DFT results

Crystal  Symmetry  Functional  Largest P–ligand distance in the first coordination shell [Å]
As1 In7 P6  Imm2  GGA-PBE  2.587